Formula	Space group	System	Method	Result
tetragonal CoCu(100) slab	P4/nmm	slab thickness = 5.4 Å	PBEsol	γ_surf 2.33 J/m²
orthorhombic ordered CdS₀.₂₅Se₀.₇₅	Amm2	-	Stillinger-Weber (force field)	bulk modulus 55 GPa